Relaxed structures from a DFT study of the etch step (*Si)2(*SiI)SiI + Cl2(g) → (*Si)2SiICl + *SiICl (Cl2 breaking the Si-Si dimer bond) on Si(100)-(2×1), with one I on each dimer atom

They can include metastable forms, forms that only their symmetry keeps from distorting, and reference structures, such as a clean host or a free molecule. Many lattices were held, and may come from another functional. Learned potentials proposed many of the starting structures, and made any amorphous part.

A slab (2 Cl, 16 H, 8 I and 56 Si atoms), relaxed in r2SCAN+rVV10 with the first 32 atoms held:
82
Lattice="10.8715 0 0 0 10.8715 0 0 0 30" pbc="T T F"
H 0.806 0.806 6.005
H 6.239 0.804 6
H 1.912 1.912 6.005
H 7.35 1.914 6
H 3.524 3.524 6.005
H 8.957 3.522 6
H 4.63 4.63 6.005
H 10.068 4.632 6
H 0.804 6.239 6
H 6.242 6.242 6.005
H 7.348 7.348 6.005
H 1.914 7.35 6
H 3.522 8.957 6
H 8.959 8.959 6.005
H 4.632 10.068 6
H 10.066 10.066 6.005
Si 0 0 6.928
Si 5.436 0 6.928
Si 2.718 2.718 6.928
Si 8.154 2.718 6.928
Si 0 5.436 6.928
Si 5.436 5.436 6.928
Si 2.718 8.154 6.928
Si 8.154 8.154 6.928
Si 4.077 1.359 8.287
Si 9.513 1.359 8.287
Si 1.359 4.077 8.287
Si 6.795 4.077 8.287
Si 4.077 6.795 8.287
Si 9.513 6.795 8.287
Si 1.359 9.513 8.287
Si 6.795 9.513 8.287
Si 8.131 0.022 9.634
Si 8.176 5.415 9.633
Si 2.696 5.458 9.634
Si 2.74 10.85 9.631
Si 5.459 2.696 9.651
Si 10.847 2.742 9.65
Si 0.024 8.13 9.65
Si 5.413 8.176 9.651
Si 1.37 1.354 10.913
Si 4.07 4.087 10.92
Si 6.803 6.787 10.918
Si 9.506 9.52 10.917
Si 6.806 1.349 11.08
Si 9.5 4.089 11.079
Si 1.37 6.784 11.082
Si 4.063 9.522 11.078
Si 0.006 0 12.229
Si 2.718 2.72 12.236
Si 5.441 5.435 12.241
Si 8.156 8.151 12.238
Si 5.431 -0.001 12.474
Si 8.153 2.72 12.479
Si 10.87 5.436 12.48
Si 2.717 8.154 12.481
Si 9.613 1.317 13.708
Si 4.028 1.449 13.716
Si 1.401 3.984 13.721
Si 6.696 4.112 13.729
Si 4.169 6.75 13.722
Si 9.465 6.885 13.729
Si 6.838 9.422 13.714
Si 1.258 9.553 13.72
Si 8.607 10.429 14.848
Si 2.258 0.45 14.854
Si 3.17 4.985 14.862
Si 7.7 5.876 14.872
Si 0.565 2.157 14.986
Si 4.86 3.271 14.989
Si 6.009 7.588 14.976
Si 10.297 8.721 14.991
I 7.745 0.534 16.917
I 8.526 5.013 17.002
I 2.349 5.929 16.962
I 3.112 10.43 16.963
I 0.385 2.419 17.421
I 5.027 3.031 17.422
I 5.882 7.969 17.423
I 10.487 8.508 17.431
Cl 5.474 5.912 19.714
Cl 5.164 4.637 21.265

A slab (2 Cl, 16 H, 8 I and 56 Si atoms), relaxed in r2SCAN+rVV10 with the first 32 atoms held:
82
Lattice="10.8715 0 0 0 10.8715 0 0 0 30" pbc="T T F"
H 0.806 0.806 6.005
H 6.239 0.804 6
H 1.912 1.912 6.005
H 7.35 1.914 6
H 3.524 3.524 6.005
H 8.957 3.522 6
H 4.63 4.63 6.005
H 10.068 4.632 6
H 0.804 6.239 6
H 6.242 6.242 6.005
H 7.348 7.348 6.005
H 1.914 7.35 6
H 3.522 8.957 6
H 8.959 8.959 6.005
H 4.632 10.068 6
H 10.066 10.066 6.005
Si 0 0 6.928
Si 5.436 0 6.928
Si 2.718 2.718 6.928
Si 8.154 2.718 6.928
Si 0 5.436 6.928
Si 5.436 5.436 6.928
Si 2.718 8.154 6.928
Si 8.154 8.154 6.928
Si 4.077 1.359 8.287
Si 9.513 1.359 8.287
Si 1.359 4.077 8.287
Si 6.795 4.077 8.287
Si 4.077 6.795 8.287
Si 9.513 6.795 8.287
Si 1.359 9.513 8.287
Si 6.795 9.513 8.287
Si 8.14 0.017 9.646
Si 5.457 2.693 9.635
Si 10.855 2.738 9.63
Si 8.182 5.418 9.642
Si 2.693 5.461 9.647
Si 5.407 8.175 9.624
Si 0.021 8.133 9.651
Si 2.733 10.85 9.659
Si 1.343 1.373 10.938
Si 4.081 4.075 10.911
Si 6.795 6.815 10.897
Si 9.52 9.516 10.942
Si 6.796 1.359 11.067
Si 9.549 4.086 11.061
Si 1.354 6.794 11.093
Si 4.056 9.466 11.074
Si 2.719 2.736 12.246
Si 5.453 5.443 12.199
Si 8.136 8.162 12.245
Si 0.006 0.002 12.281
Si 8.188 2.729 12.429
Si 5.419 10.838 12.419
Si 0.017 5.432 12.505
Si 2.711 8.115 12.527
Si 3.982 1.354 13.645
Si 6.787 4.169 13.639
Si 9.572 1.333 13.735
Si 4.165 6.65 13.734
Si 9.419 6.86 13.727
Si 6.821 9.46 13.716
Si 1.48 4.03 13.816
Si 1.292 9.573 13.778
Si 5.086 3.057 14.746
Si 0.498 2.224 14.95
Si 5.906 7.658 14.905
Si 10.282 8.707 14.886
Si 8.624 10.392 14.897
Si 2.212 0.526 14.979
Si 7.617 5.964 14.954
Si 3.474 4.786 15.062
I 1.115 6.22 15.886
I 6.161 2.169 16.758
Cl 3.737 4.791 17.129
I 5.016 8.219 17.101
I 10.711 2.813 17.224
I 8.035 5.628 17.342
I 2.745 0.317 17.355
I 0.023 8.401 17.391
I 8.378 10.459 17.401
Cl 1.68 7.471 19.302

A slab (2 Cl, 16 H, 8 I and 56 Si atoms), relaxed in r2SCAN+rVV10 with the first 32 atoms held:
82
Lattice="10.8715 0 0 0 10.8715 0 0 0 30" pbc="T T F"
H 0.806 0.806 6.005
H 6.239 0.804 6
H 1.912 1.912 6.005
H 7.35 1.914 6
H 3.524 3.524 6.005
H 8.957 3.522 6
H 4.63 4.63 6.005
H 10.068 4.632 6
H 0.804 6.239 6
H 6.242 6.242 6.005
H 7.348 7.348 6.005
H 1.914 7.35 6
H 3.522 8.957 6
H 8.959 8.959 6.005
H 4.632 10.068 6
H 10.066 10.066 6.005
Si 0 0 6.928
Si 5.436 0 6.928
Si 2.718 2.718 6.928
Si 8.154 2.718 6.928
Si 0 5.436 6.928
Si 5.436 5.436 6.928
Si 2.718 8.154 6.928
Si 8.154 8.154 6.928
Si 4.077 1.359 8.287
Si 9.513 1.359 8.287
Si 1.359 4.077 8.287
Si 6.795 4.077 8.287
Si 4.077 6.795 8.287
Si 9.513 6.795 8.287
Si 1.359 9.513 8.287
Si 6.795 9.513 8.287
Si 8.131 0.022 9.633
Si 8.176 5.415 9.633
Si 2.696 5.458 9.634
Si 2.74 10.85 9.632
Si 5.459 2.696 9.652
Si 10.848 2.742 9.65
Si 0.024 8.13 9.65
Si 5.413 8.176 9.651
Si 1.37 1.354 10.914
Si 4.07 4.087 10.919
Si 6.803 6.787 10.919
Si 9.505 9.52 10.916
Si 6.807 1.349 11.08
Si 9.501 4.089 11.079
Si 1.37 6.783 11.082
Si 4.064 9.521 11.078
Si 0.004 0 12.228
Si 2.717 2.72 12.236
Si 5.44 5.435 12.241
Si 8.156 8.151 12.237
Si 8.154 2.719 12.479
Si 10.87 5.435 12.481
Si 2.718 8.153 12.481
Si 5.432 10.87 12.473
Si 9.614 1.317 13.71
Si 4.029 1.449 13.714
Si 1.402 3.984 13.723
Si 6.697 4.112 13.728
Si 4.17 6.75 13.724
Si 9.466 6.886 13.727
Si 6.839 9.422 13.715
Si 1.258 9.552 13.717
Si 8.608 10.428 14.849
Si 2.26 0.449 14.851
Si 3.171 4.984 14.864
Si 7.702 5.875 14.87
Si 0.567 2.155 14.987
Si 4.862 3.27 14.988
Si 6.011 7.587 14.977
Si 10.299 8.72 14.989
I 7.747 0.528 16.921
I 8.534 5.005 16.995
I 2.356 5.92 16.971
I 3.124 10.415 16.95
I 0.392 2.409 17.423
I 5.031 3.026 17.421
I 5.887 7.962 17.425
I 10.493 8.505 17.428
Cl 5.522 5.904 19.713
Cl 5.239 4.632 21.274

A slab (2 Cl, 16 H, 8 I and 56 Si atoms), relaxed in r2SCAN+rVV10 with the first 32 atoms held:
82
Lattice="10.8715 0 0 0 10.8715 0 0 0 30" pbc="T T F"
H 0.806 0.806 6.005
H 6.239 0.804 6
H 1.912 1.912 6.005
H 7.35 1.914 6
H 3.524 3.524 6.005
H 8.957 3.522 6
H 4.63 4.63 6.005
H 10.068 4.632 6
H 0.804 6.239 6
H 6.242 6.242 6.005
H 7.348 7.348 6.005
H 1.914 7.35 6
H 3.522 8.957 6
H 8.959 8.959 6.005
H 4.632 10.068 6
H 10.066 10.066 6.005
Si 0 0 6.928
Si 5.436 0 6.928
Si 2.718 2.718 6.928
Si 8.154 2.718 6.928
Si 0 5.436 6.928
Si 5.436 5.436 6.928
Si 2.718 8.154 6.928
Si 8.154 8.154 6.928
Si 4.077 1.359 8.287
Si 9.513 1.359 8.287
Si 1.359 4.077 8.287
Si 6.795 4.077 8.287
Si 4.077 6.795 8.287
Si 9.513 6.795 8.287
Si 1.359 9.513 8.287
Si 6.795 9.513 8.287
Si 8.13 0.025 9.635
Si 5.439 2.712 9.648
Si 8.185 5.402 9.619
Si 0.037 8.119 9.635
Si 2.729 10.854 9.637
Si 10.858 2.74 9.656
Si 2.7 5.457 9.653
Si 5.408 8.178 9.651
Si 1.383 1.371 10.942
Si 6.801 6.76 10.885
Si 9.536 9.518 10.885
Si 4.07 4.089 10.963
Si 6.777 1.363 11.057
Si 9.519 4.101 11.077
Si 1.373 6.797 11.093
Si 4.03 9.506 11.079
Si 8.195 8.11 12.152
Si 0.025 10.849 12.228
Si 2.718 2.729 12.31
Si 5.463 5.45 12.268
Si 5.37 0.029 12.437
Si 8.135 2.739 12.43
Si 0.017 5.446 12.499
Si 2.713 8.14 12.532
Si 6.805 9.392 13.514
Si 9.565 1.311 13.62
Si 6.728 4.116 13.74
Si 9.474 6.908 13.725
Si 4.033 1.457 13.809
Si 1.396 4.011 13.789
Si 4.078 6.626 13.782
Si 1.27 9.575 13.789
Si 8.572 10.345 14.645
Si 5.985 7.579 14.761
Si 0.429 2.168 14.947
Si 7.716 5.912 14.878
Si 2.204 0.522 14.957
Si 4.924 3.31 15.023
Si 10.291 8.743 15.013
Si 3.063 4.912 15.177
I 1.953 7.048 16.219
I 7.191 0.126 16.643
Cl 2.458 3.903 17.016
I 8.631 5.534 17.109
I 10.348 2.197 17.22
I 2.879 0.033 17.267
I 5.878 8.359 17.286
I 5.697 3.034 17.376
I 10.253 8.976 17.502
Cl 4.974 6.186 17.972

A slab (2 Cl, 16 H, 8 I and 56 Si atoms), relaxed in r2SCAN+rVV10 with the first 32 atoms held:
82
Lattice="10.8715 0 0 0 10.8715 0 0 0 30" pbc="T T F"
H 0.806 0.806 6.005
H 6.239 0.804 6
H 1.912 1.912 6.005
H 7.35 1.914 6
H 3.524 3.524 6.005
H 8.957 3.522 6
H 4.63 4.63 6.005
H 10.068 4.632 6
H 0.804 6.239 6
H 6.242 6.242 6.005
H 7.348 7.348 6.005
H 1.914 7.35 6
H 3.522 8.957 6
H 8.959 8.959 6.005
H 4.632 10.068 6
H 10.066 10.066 6.005
Si 0 0 6.928
Si 5.436 0 6.928
Si 2.718 2.718 6.928
Si 8.154 2.718 6.928
Si 0 5.436 6.928
Si 5.436 5.436 6.928
Si 2.718 8.154 6.928
Si 8.154 8.154 6.928
Si 4.077 1.359 8.287
Si 9.513 1.359 8.287
Si 1.359 4.077 8.287
Si 6.795 4.077 8.287
Si 4.077 6.795 8.287
Si 9.513 6.795 8.287
Si 1.359 9.513 8.287
Si 6.795 9.513 8.287
Si 8.139 0.017 9.645
Si 5.457 2.693 9.637
Si 10.856 2.738 9.629
Si 8.183 5.417 9.643
Si 2.693 5.461 9.646
Si 5.407 8.175 9.623
Si 0.02 8.134 9.653
Si 2.734 10.848 9.657
Si 1.343 1.369 10.934
Si 4.078 4.075 10.911
Si 6.794 6.815 10.896
Si 9.516 9.516 10.944
Si 6.797 1.359 11.067
Si 9.553 4.088 11.063
Si 1.356 6.793 11.093
Si 4.056 9.465 11.074
Si 2.711 2.735 12.241
Si 5.448 5.446 12.197
Si 8.131 8.162 12.248
Si 0.003 0.004 12.28
Si 8.192 2.73 12.427
Si 5.42 10.837 12.419
Si 0.021 5.434 12.51
Si 2.712 8.113 12.527
Si 3.982 1.356 13.636
Si 6.791 4.174 13.63
Si 9.576 1.34 13.739
Si 4.167 6.652 13.74
Si 9.422 6.864 13.727
Si 6.818 9.46 13.723
Si 1.485 4.029 13.818
Si 1.292 9.574 13.773
Si 5.091 3.058 14.733
Si 7.622 5.963 14.95
Si 5.908 7.655 14.917
Si 10.281 8.713 14.885
Si 8.624 10.399 14.891
Si 2.217 0.523 14.971
Si 0.506 2.225 14.956
Si 3.47 4.776 15.051
I 1.115 6.254 15.907
I 6.159 2.172 16.749
Cl 3.699 4.748 17.122
I 5.03 8.165 17.131
I 10.757 2.797 17.245
I 2.766 0.279 17.337
I 8.052 5.6 17.331
I 10.854 8.416 17.401
I 8.368 10.47 17.398
Cl 1.644 7.48 19.308

A slab (2 Cl, 16 H, 8 I and 56 Si atoms), relaxed in r2SCAN+rVV10 with the first 32 atoms held:
82
Lattice="10.8715 0 0 0 10.8715 0 0 0 30" pbc="T T F"
H 0.806 0.806 6.005
H 6.239 0.804 6
H 1.912 1.912 6.005
H 7.35 1.914 6
H 3.524 3.524 6.005
H 8.957 3.522 6
H 4.63 4.63 6.005
H 10.068 4.632 6
H 0.804 6.239 6
H 6.242 6.242 6.005
H 7.348 7.348 6.005
H 1.914 7.35 6
H 3.522 8.957 6
H 8.959 8.959 6.005
H 4.632 10.068 6
H 10.066 10.066 6.005
Si 0 0 6.928
Si 5.436 0 6.928
Si 2.718 2.718 6.928
Si 8.154 2.718 6.928
Si 0 5.436 6.928
Si 5.436 5.436 6.928
Si 2.718 8.154 6.928
Si 8.154 8.154 6.928
Si 4.077 1.359 8.287
Si 9.513 1.359 8.287
Si 1.359 4.077 8.287
Si 6.795 4.077 8.287
Si 4.077 6.795 8.287
Si 9.513 6.795 8.287
Si 1.359 9.513 8.287
Si 6.795 9.513 8.287
Si 5.464 2.687 9.639
Si 10.861 2.74 9.632
Si 2.687 5.466 9.635
Si 0.014 8.132 9.649
Si 5.429 8.167 9.632
Si 2.73 10.859 9.64
Si 8.148 0.009 9.65
Si 8.163 5.414 9.652
Si 1.346 1.363 10.934
Si 4.072 4.079 10.89
Si 6.791 6.802 10.949
Si 4.087 9.512 11.032
Si 9.516 9.501 10.957
Si 6.814 1.357 11.073
Si 9.527 4.069 11.056
Si 1.348 6.789 11.083
Si 2.728 2.737 12.224
Si 5.381 5.44 12.235
Si 10.869 0.01 12.278
Si 8.166 8.133 12.296
Si 2.719 8.186 12.425
Si 5.465 10.831 12.434
Si 8.205 2.7 12.462
Si 10.847 5.427 12.485
Si 4.014 1.382 13.632
Si 6.832 4.239 13.62
Si 1.363 3.937 13.715
Si 4.126 6.795 13.702
Si 1.344 9.602 13.717
Si 9.54 1.239 13.808
Si 9.486 6.867 13.808
Si 6.825 9.399 13.755
Si 5.442 2.837 14.782
Si 2.292 0.526 14.96
Si 0.485 2.122 14.991
Si 2.722 5.344 14.957
Si 7.632 6.017 14.984
Si 5.855 7.654 15.02
Si 10.463 8.699 14.958
Si 8.642 10.226 14.985
Cl 4.253 4.151 16.074
I 6.842 2.048 16.562
I 1.402 5.556 16.959
I 3.273 0.56 17.201
I 4.636 7.881 17.186
I 0.621 8.86 17.19
I 10.639 2.231 17.338
I 8.185 5.602 17.337
I 7.986 9.793 17.355
Cl 2.794 8.342 19.378

A slab (2 Cl, 16 H, 8 I and 56 Si atoms), relaxed in r2SCAN+rVV10 with the first 32 atoms held:
82
Lattice="10.8715 0 0 0 10.8715 0 0 0 30" pbc="T T F"
H 0.806 0.806 6.005
H 6.239 0.804 6
H 1.912 1.912 6.005
H 7.35 1.914 6
H 3.524 3.524 6.005
H 8.957 3.522 6
H 4.63 4.63 6.005
H 10.068 4.632 6
H 0.804 6.239 6
H 6.242 6.242 6.005
H 7.348 7.348 6.005
H 1.914 7.35 6
H 3.522 8.957 6
H 8.959 8.959 6.005
H 4.632 10.068 6
H 10.066 10.066 6.005
Si 0 0 6.928
Si 5.436 0 6.928
Si 2.718 2.718 6.928
Si 8.154 2.718 6.928
Si 0 5.436 6.928
Si 5.436 5.436 6.928
Si 2.718 8.154 6.928
Si 8.154 8.154 6.928
Si 4.077 1.359 8.287
Si 9.513 1.359 8.287
Si 1.359 4.077 8.287
Si 6.795 4.077 8.287
Si 4.077 6.795 8.287
Si 9.513 6.795 8.287
Si 1.359 9.513 8.287
Si 6.795 9.513 8.287
Si 8.139 0.019 9.648
Si 5.468 2.686 9.637
Si 8.167 5.411 9.637
Si 2.691 5.464 9.638
Si 5.427 8.166 9.639
Si 2.728 10.856 9.635
Si 10.865 2.737 9.65
Si 0.008 8.141 9.651
Si 1.362 1.351 10.949
Si 4.081 4.073 10.891
Si 6.808 6.791 10.936
Si 4.073 9.511 11.035
Si 9.509 9.52 10.956
Si 6.809 1.36 11.083
Si 9.504 4.078 11.06
Si 1.344 6.793 11.074
Si 2.775 2.709 12.236
Si 5.426 5.416 12.224
Si 10.86 0.015 12.294
Si 8.163 8.138 12.283
Si 2.696 8.189 12.432
Si 5.442 10.837 12.431
Si 8.184 2.718 12.487
Si 10.833 5.444 12.469
Si 1.335 3.905 13.635
Si 4.141 6.769 13.64
Si 4.029 1.356 13.699
Si 6.798 4.216 13.706
Si 6.818 9.418 13.726
Si 1.341 9.625 13.745
Si 9.544 1.278 13.817
Si 9.496 6.907 13.812
Si 2.725 5.306 14.803
Si 5.445 2.803 14.939
Si 2.311 0.487 15.024
Si 0.533 2.12 14.991
Si 7.675 6.024 14.992
Si 5.87 7.623 14.964
Si 10.41 8.787 14.985
Si 8.58 10.306 14.969
Cl 3.951 4.01 16.085
I 1.311 6.034 16.598
I 6.794 2.529 16.909
I 3.542 0.288 17.2
I 4.873 7.611 17.2
I 7.603 10.111 17.219
I 8.378 5.877 17.341
I 0.228 9.197 17.345
I 10.849 2.501 17.351
Cl 5.304 10.796 19.396

A slab (2 Cl, 16 H, 8 I and 56 Si atoms), relaxed in r2SCAN+rVV10 with the first 32 atoms held:
82
Lattice="10.8715 0 0 0 10.8715 0 0 0 30" pbc="T T F"
H 0.806 0.806 6.005
H 6.239 0.804 6
H 1.912 1.912 6.005
H 7.35 1.914 6
H 3.524 3.524 6.005
H 8.957 3.522 6
H 4.63 4.63 6.005
H 10.068 4.632 6
H 0.804 6.239 6
H 6.242 6.242 6.005
H 7.348 7.348 6.005
H 1.914 7.35 6
H 3.522 8.957 6
H 8.959 8.959 6.005
H 4.632 10.068 6
H 10.066 10.066 6.005
Si 0 0 6.928
Si 5.436 0 6.928
Si 2.718 2.718 6.928
Si 8.154 2.718 6.928
Si 0 5.436 6.928
Si 5.436 5.436 6.928
Si 2.718 8.154 6.928
Si 8.154 8.154 6.928
Si 4.077 1.359 8.287
Si 9.513 1.359 8.287
Si 1.359 4.077 8.287
Si 6.795 4.077 8.287
Si 4.077 6.795 8.287
Si 9.513 6.795 8.287
Si 1.359 9.513 8.287
Si 6.795 9.513 8.287
Si 8.137 0.025 9.643
Si 5.474 2.685 9.638
Si 8.163 5.408 9.62
Si 2.696 5.453 9.641
Si 0.005 8.144 9.645
Si 5.42 8.165 9.648
Si 2.72 10.87 9.624
Si 0.004 2.735 9.676
Si 4.093 4.066 10.902
Si 6.798 6.759 10.927
Si 9.508 9.531 10.944
Si 1.407 1.36 10.989
Si 4.05 9.536 11.022
Si 6.826 1.374 11.086
Si 9.469 4.076 11.055
Si 1.335 6.788 11.058
Si 8.158 8.117 12.236
Si 10.844 0.04 12.286
Si 2.861 2.697 12.309
Si 5.429 5.397 12.252
Si 10.803 5.443 12.436
Si 2.669 8.209 12.403
Si 5.434 10.857 12.407
Si 8.154 2.752 12.528
Si 1.337 3.932 13.579
Si 4.125 6.805 13.575
Si 6.782 9.393 13.635
Si 1.281 9.606 13.728
Si 4.22 1.406 13.832
Si 6.732 4.206 13.831
Si 9.477 6.92 13.788
Si 9.559 1.33 13.85
Si 2.689 5.389 14.703
Si 8.524 10.324 14.84
Si 2.354 0.466 14.89
Si 5.849 7.628 14.929
Si 0.635 2.149 14.974
Si 7.659 6.061 14.978
Si 10.327 8.796 15.007
Si 5.724 2.676 15.342
Cl 3.783 4.184 15.993
I 8.208 2.662 16.157
I 1.313 6.461 16.379
I 7.257 10.275 16.974
I 3.124 10.609 17.081
I 4.939 7.429 17.225
I 8.366 6 17.345
Cl 5.308 2.366 17.403
I 0.566 2.715 17.385
I 10.616 9.226 17.474

A slab (2 Cl, 16 H, 8 I and 56 Si atoms), relaxed in r2SCAN+rVV10 with the first 32 atoms held:
82
Lattice="10.8715 0 0 0 10.8715 0 0 0 30" pbc="T T F"
H 0.806 0.806 6.005
H 6.239 0.804 6
H 1.912 1.912 6.005
H 7.35 1.914 6
H 3.524 3.524 6.005
H 8.957 3.522 6
H 4.63 4.63 6.005
H 10.068 4.632 6
H 0.804 6.239 6
H 6.242 6.242 6.005
H 7.348 7.348 6.005
H 1.914 7.35 6
H 3.522 8.957 6
H 8.959 8.959 6.005
H 4.632 10.068 6
H 10.066 10.066 6.005
Si 0 0 6.928
Si 5.436 0 6.928
Si 2.718 2.718 6.928
Si 8.154 2.718 6.928
Si 0 5.436 6.928
Si 5.436 5.436 6.928
Si 2.718 8.154 6.928
Si 8.154 8.154 6.928
Si 4.077 1.359 8.287
Si 9.513 1.359 8.287
Si 1.359 4.077 8.287
Si 6.795 4.077 8.287
Si 4.077 6.795 8.287
Si 9.513 6.795 8.287
Si 1.359 9.513 8.287
Si 6.795 9.513 8.287
Si 8.132 0.021 9.634
Si 8.177 5.413 9.631
Si 2.696 5.458 9.633
Si 2.74 10.849 9.632
Si 5.46 2.693 9.65
Si 10.849 2.741 9.651
Si 0.023 8.131 9.652
Si 5.413 8.177 9.651
Si 1.366 1.348 10.916
Si 4.069 4.083 10.915
Si 6.806 6.787 10.915
Si 9.503 9.52 10.92
Si 6.808 1.347 11.08
Si 9.5 4.088 11.079
Si 1.371 6.784 11.079
Si 4.064 9.524 11.079
Si 2.72 2.713 12.232
Si 5.44 5.433 12.229
Si 8.153 8.152 12.239
Si 0 10.87 12.239
Si 8.156 2.717 12.479
Si -0.001 5.438 12.476
Si 2.716 8.155 12.479
Si 5.436 10.87 12.476
Si 9.612 1.319 13.723
Si 4.035 1.451 13.718
Si 1.398 3.976 13.711
Si 6.7 4.118 13.718
Si 4.183 6.757 13.709
Si 9.472 6.891 13.723
Si 6.834 9.415 13.721
Si 1.26 9.553 13.726
Si 3.18 4.978 14.823
Si 2.271 0.447 14.858
Si 7.706 5.883 14.856
Si 8.596 10.428 14.855
Si 0.572 2.15 14.994
Si 4.873 3.279 14.989
Si 6.005 7.582 14.995
Si 10.296 8.726 14.996
I 7.676 0.46 16.933
I 8.604 4.978 16.942
I 2.189 5.933 16.867
I 3.17 10.421 16.946
I 0.381 2.361 17.436
I 5.037 3.116 17.433
I 5.764 7.745 17.436
I 10.484 8.537 17.442
Cl 3.2 5.613 19.819
Cl 3.687 5.536 21.789

A slab (2 Cl, 16 H, 8 I and 56 Si atoms), relaxed in r2SCAN+rVV10 with the first 32 atoms held:
82
Lattice="10.8715 0 0 0 10.8715 0 0 0 30" pbc="T T F"
H 0.806 0.806 6.005
H 6.239 0.804 6
H 1.912 1.912 6.005
H 7.35 1.914 6
H 3.524 3.524 6.005
H 8.957 3.522 6
H 4.63 4.63 6.005
H 10.068 4.632 6
H 0.804 6.239 6
H 6.242 6.242 6.005
H 7.348 7.348 6.005
H 1.914 7.35 6
H 3.522 8.957 6
H 8.959 8.959 6.005
H 4.632 10.068 6
H 10.066 10.066 6.005
Si 0 0 6.928
Si 5.436 0 6.928
Si 2.718 2.718 6.928
Si 8.154 2.718 6.928
Si 0 5.436 6.928
Si 5.436 5.436 6.928
Si 2.718 8.154 6.928
Si 8.154 8.154 6.928
Si 4.077 1.359 8.287
Si 9.513 1.359 8.287
Si 1.359 4.077 8.287
Si 6.795 4.077 8.287
Si 4.077 6.795 8.287
Si 9.513 6.795 8.287
Si 1.359 9.513 8.287
Si 6.795 9.513 8.287
Si 8.131 0.022 9.633
Si 8.175 5.414 9.632
Si 2.696 5.458 9.632
Si 2.739 10.85 9.633
Si 5.459 2.695 9.651
Si 10.848 2.741 9.651
Si 0.022 8.131 9.651
Si 5.413 8.177 9.651
Si 1.365 1.35 10.917
Si 4.067 4.083 10.916
Si 6.802 6.786 10.916
Si 9.502 9.52 10.918
Si 6.807 1.349 11.08
Si 9.5 4.088 11.079
Si 1.371 6.784 11.078
Si 4.065 9.525 11.078
Si 10.868 0.001 12.236
Si 2.716 2.717 12.234
Si 5.436 5.434 12.232
Si 8.152 8.151 12.237
Si 5.434 0.002 12.477
Si 8.153 2.719 12.479
Si 10.87 5.437 12.475
Si 2.718 8.156 12.476
Si 9.606 1.318 13.722
Si 4.036 1.457 13.72
Si 1.398 3.981 13.715
Si 6.698 4.121 13.72
Si 4.172 6.751 13.715
Si 9.475 6.894 13.719
Si 6.838 9.422 13.719
Si 1.263 9.556 13.717
Si 2.268 0.453 14.852
Si 3.163 4.985 14.851
Si 7.714 5.883 14.857
Si 8.603 10.422 14.86
Si 0.565 2.151 14.987
Si 4.867 3.29 14.99
Si 6.009 7.581 14.976
Si 10.309 8.725 14.988
I 8.608 4.997 16.947
I 2.227 5.874 16.927
I 3.164 10.44 16.948
I 7.682 0.408 16.956
I 0.344 2.338 17.428
I 5.078 3.101 17.433
I 5.701 7.753 17.43
I 10.515 8.528 17.424
Cl 7.738 7.609 19.821
Cl 8.867 7.529 21.503

A slab (2 Cl, 16 H, 8 I and 56 Si atoms), relaxed in r2SCAN+rVV10 with the first 32 atoms held:
82
Lattice="10.8715 0 0 0 10.8715 0 0 0 30" pbc="T T F"
H 0.806 0.806 6.005
H 6.239 0.804 6
H 1.912 1.912 6.005
H 7.35 1.914 6
H 3.524 3.524 6.005
H 8.957 3.522 6
H 4.63 4.63 6.005
H 10.068 4.632 6
H 0.804 6.239 6
H 6.242 6.242 6.005
H 7.348 7.348 6.005
H 1.914 7.35 6
H 3.522 8.957 6
H 8.959 8.959 6.005
H 4.632 10.068 6
H 10.066 10.066 6.005
Si 0 0 6.928
Si 5.436 0 6.928
Si 2.718 2.718 6.928
Si 8.154 2.718 6.928
Si 0 5.436 6.928
Si 5.436 5.436 6.928
Si 2.718 8.154 6.928
Si 8.154 8.154 6.928
Si 4.077 1.359 8.287
Si 9.513 1.359 8.287
Si 1.359 4.077 8.287
Si 6.795 4.077 8.287
Si 4.077 6.795 8.287
Si 9.513 6.795 8.287
Si 1.359 9.513 8.287
Si 6.795 9.513 8.287
Si 8.131 0.022 9.632
Si 8.176 5.414 9.633
Si 2.695 5.459 9.631
Si 2.74 10.85 9.633
Si 5.459 2.694 9.652
Si 10.849 2.74 9.651
Si 0.023 8.132 9.652
Si 5.413 8.177 9.651
Si 1.365 1.349 10.918
Si 4.065 4.085 10.915
Si 6.805 6.788 10.916
Si 9.503 9.523 10.918
Si 6.808 1.346 11.079
Si 9.502 4.087 11.079
Si 1.372 6.785 11.079
Si 4.066 9.524 11.079
Si 10.87 0 12.24
Si 2.715 2.717 12.234
Si 5.434 5.435 12.228
Si 8.154 8.156 12.237
Si 8.156 2.715 12.477
Si 0 5.437 12.475
Si 2.719 8.155 12.479
Si 5.438 10.869 12.478
Si 9.608 1.317 13.729
Si 4.036 1.455 13.715
Si 1.406 3.989 13.719
Si 6.696 4.115 13.707
Si 4.178 6.755 13.715
Si 9.472 6.892 13.715
Si 6.839 9.417 13.726
Si 1.259 9.551 13.722
Si 3.177 4.989 14.849
Si 7.708 5.875 14.84
Si 2.273 0.445 14.851
Si 8.607 10.418 14.867
Si 0.575 2.157 14.985
Si 4.871 3.284 14.983
Si 6.012 7.577 14.987
Si 10.305 8.714 14.999
I 8.624 4.957 16.909
I 2.279 5.869 16.939
I 3.201 10.385 16.915
I 7.724 0.441 16.964
I 5.075 3.077 17.424
I 5.815 7.764 17.431
I 10.511 8.487 17.438
I 0.414 2.288 17.46
Cl 0.04 4.518 19.64
Cl 10.663 5.862 21.135
